r2SCAN+rVV10 on rev-vdW-DF2 geometries run on unmodified copper (111), ordered monolayer of the carboxylic acid C11H5F17O2 (R-COOH → RCOO* + ½ H2, R = 1H,1H,2H,2H-perfluorodecyl), grafting density 3.64 molecules/nm², 2 per simulation cell (remark: not checked against measurements) finished: ΔE_rxn per molecule (vs uncoated surface + gas, negative if favourable) = -1.67 eV, φ (uncoated substrate) = 4.93 eV
optB88-vdW on rev-vdW-DF2 geometries run on bare (0001) surface of α-Al₂O₃, ordered monolayer of the carboxylic acid C5H10O2 (R-COOH → RCOO* + H*, R = butyl, H* on a surface anion), grafting density 5.11 molecules/nm², 1 per simulation cell (remark: not checked against measurements) finished: ΔE_rxn per molecule (vs uncoated surface + gas, negative if favourable) = -2.71 eV
rev-vdW-DF2 run on bare (001) surface of the monoclinic polymorph of HfO₂, ordered monolayer of the sulfonic acid C4H10O3S (R-SO3H → RSO3* + H*, R = butyl, H* on a surface anion), grafting density 2.53 molecules/nm², 2 per simulation cell (remark: not checked against measurements; includes a rearrangement of the surface) finished: ΔE_rxn per molecule (vs uncoated surface + gas, negative if favourable) = -3.25 eV, reaction energy per unit area relative to the uncoated surface and gas-phase molecules (negative = favorable) = -8.2 eV/nm²